Computed values

Compound & Space group & Case & Method & Result \\
\hline
BeHg$_{2}$SiC$_{2}$ & P$\bar{6}$m2 & - & LDA & computed band-gap energy 0.0 eV \\
ordered Hf$_{1.5}$Zr$_{1.5}$Al$_{3}$C$_{5}$ & P3m1 & pressurized to 10 GPa & PBE & lattice constant a 3.299 Å; unit-cell parameter c 27.12 Å; density ρ 7.090 g/cc; mean nearest-neighbour distance 2.114 Å; minimum first-shell distance around Al 1.905 Å; distance from Al to its farthest first-shell neighbor 2.031 Å \\